First-principles data

| formula | symmetry | theory | result |
|---|---|---|---|
| Al$_{3}$LaPd$_{2}$ | P6/mmm, no. 191 | DFT-r2SCAN | reflectance dip wavelength 660 nm; reflectivity at the dip wavelength 51 % |
| nickel diselenite (NiSe$_{2}$O$_{5}$) | C2/c, no. 15 | r2SCAN+U | E above hull 0.0 meV per atom; ρ$_{calc}$ 4.70 g/cm^3 |
| As$_{3}$Ga$_{4}$N | P$\bar{4}$3m, no. 215 | DFT-r2SCAN | abs. cross section per particle volume (small sphere in water, 400–700 nm) 3.3 μm²/μm³; abs. cross section per particle volume (small sphere in water, 700–1350 nm) 2.1 μm²/μm³ |
| Ga$_{3}$Na$_{2}$Sb$_{3}$ | Pnma, no. 62 | DFT-HSE06 | calculated VBM–CBM gap 0.84 eV |